We ran rev-vdW-DF2 on dimethylaminosilane (DMAS) adsorbed on a bare Cu(110) slab (undissociated, 0.93 molecules/nm²) (remark: at best metastable, as a reacted form is lower in r2SCAN+rVV10) and found that its length of the shortest adsorbate-to-surface H-Cu bond is 1.63 Å.